Within r2SCAN, from the Fermi surface, Y3RuCu2 [P4/mmm] is found to have a mean plasma energy ħω_p of 4.61 eV.
Fe3CoAl4 [No. 123] was studied in r2SCAN, from the Fermi surface, where its mean plasma energy ħω_p equals 2.74 eV.
ErV2Al20 [No. 227] was studied in r2SCAN, from the Fermi surface, where its mean plasma energy ħω_p equals 2.70 eV.
Within r2SCAN, from the Fermi surface, D023 HfAl3 [I4/mmm] is found to have a mean plasma energy ħω_p of 4.66 eV.
ThCoGa [No. 189] was studied in r2SCAN, from the Fermi surface, where its mean plasma energy ħω_p equals 3.01 eV.
Within r2SCAN, from the Fermi surface, Ni2Ge [No. 62] is found to have a mean plasma energy ħω_p of 4.16 eV.
CeCuAl [P-62m] was studied in r2SCAN, from the Fermi surface, where its mean plasma energy ħω_p equals 2.13 eV.
Within r2SCAN, from the Fermi surface, ScCuAl [No. 38] is found to have a mean plasma energy ħω_p of 2.80 eV.